DFT results

hydroxylated α-cristobalite SiO2(101) with 4.9 single silanols per nm², reaction O-H* + SiMe3(NMe2) + H2O → O-SiMe3* + HNMe2 + H2O (first ligand exchange), slab model with a 1.63 nm² lateral cell | RPBE//r²SCAN+rVV10 (remark: not checked against measurements) | pre-reaction co-adsorption energy of both molecules, negative for binding -0.36 eV | reaction energy ΔE, separated reactants → separated products -0.62 eV | energy of the adsorbed products relative to the separated reactants, before desorption -0.59 eV | E(both gaseous products desorbed) − E(both adsorbed) -0.03 eV